First-principles data

When CsZn₂I₅ (C2, #5) is calculated with r2SCAN meta-GGA, the average electron effective mass is 0.40 m0.

When CsTiSe$_{2}$ (C2/c) (-2% biaxial strain in the (100) plane) is calculated with DFT (PBEsol) (remark: doubtful: the gap is so narrow that the bands may be inverted), the average electron effective mass is 2.00 m0.

When Cd$_{4}$GeSiO$_{8}$ (P2/m) (+0.8% biaxial strain in the (010) plane) is calculated with r2SCAN meta-GGA, the average electron effective mass is 0.20 m0.

We ran r2SCAN+rVV10 on InGaAl₄Se₆ (Cm) (+1.12% shear deformation between [010] and [001]) (remark: doubtful) and found that its average electron effective mass is 0.35 m0.

When C$_{4}$H$_{4}$Cl$_{2}$HgN$_{2}$O (P2$_{1}$/c) (at 3 GPa) is calculated with SCAN+rVV10, the average electron effective mass is 1.59 m0.

We ran DFT (PBEsol) on cesium hydrosulfide (P2$_{1}$/m) and found that its average electron effective mass is 0.38 m0.

We ran rSCAN on Ba2LaSbO6 (R-3) and found that its average electron effective mass is 0.66 m0.

When YAlGeO$_{5}$ (Pbam) (+3.38% shear strain between [100] and [001]) is calculated with r2SCAN meta-GGA, the average electron effective mass is 0.49 m0.

We ran LMBJ on Li$_{2}$Sc$_{2}$SiS$_{6}$ (Cc) (remark: doubtful) and found that its average electron effective mass is 3.44 m0.

We ran DFT (PBEsol) on Be$_{2}$Zn$_{3}$S$_{5}$ (R3m) and found that its average electron effective mass is 0.42 m0.

When Cs$_{2}$YScTe$_{4}$ (P-3m1) is calculated with DFT (PBEsol), the average electron effective mass is 0.53 m0.

When Ge4SeTe3 (Pm) (+1.6% uniaxial strain along [100], other dimensions held) is calculated with rev-vdW-DF2 (remark: doubtful: the cells may differ in a second way, such as a distortion that only some of them made, so their differences needn't come from the stated change), the average electron effective mass is 0.19 m0.

When NaFeAs$_{2}$O$_{6}$ (R3) is calculated with r2SCAN meta-GGA (remark: not the ground state), the average electron effective mass is 1.37 m0.

We ran TASK on PbFBr (Cmcm) (remark: doubtful) and found that its average electron effective mass is 0.37 m0.

When Au2ClF3 (P-1) is calculated with r2SCAN+D3(BJ) (remark: doubtful), the average electron effective mass is 1.01 m0.

When YGaCO (R-3m) is calculated with r2SCAN meta-GGA, the average electron effective mass is 0.53 m0.